formula; symmetry; theory; V/N [A^3/atom]
KYHf2O6; P4/mmm; SevenNet-0 (machine-learned potential); 13.7